DFT (LDA) gives RbScTe2 (R-3m) a lowest optical phonon at the zone centre (negative if imaginary) of 77.58 cm⁻¹.

PET-OMat-S (machine-learned potential) predicts that PdPtB (P2/m) (+2.25% biaxial strain in the (001) plane, other dimensions held) has an energy relative to the unstrained cell of 14.73 meV/atom and a mean in-plane stress, positive in tension of 7.437 GPa.

DFT (PBEsol) predicts that KLaZrSnO6 (I-4) (-2% biaxial strain in the (110) plane) has an energy relative to the unstrained cell of 12.43 meV/atom and a mean in-plane stress, positive in tension of -7.370 GPa.

HSE06+D3(BJ) gives SnTi2Te3Se3 (P3m1) a calculated band gap of 0.00 eV.